Calculated properties

transition-state theory on PBE0-D3(BJ) run on gas-phase reaction SiH3(NHiPr) → SiH2 + iPrNH2 (remark: not checked against measurements; the saddle lies below the separated products) finished: log10 of the high-pressure rate constant in s⁻¹ (200 °C) = -17.2, log10 of the high-pressure rate constant in s⁻¹ (300 °C) = -11.9, log10 of the high-pressure rate constant in s⁻¹ (400 °C) = -8.1
transition-state theory on CCSD(T)//PBE0-D3(BJ) run on gas-phase reaction Zr(OMe)3(OEt) → Zr(OH)(OMe)3 + C2H4 (remark: not checked against measurements) finished: log10 of the high-pressure rate constant in s⁻¹ (200 °C) = -17.2, log10 of the high-pressure rate constant in s⁻¹ (300 °C) = -11.7, log10 of the high-pressure rate constant in s⁻¹ (400 °C) = -7.8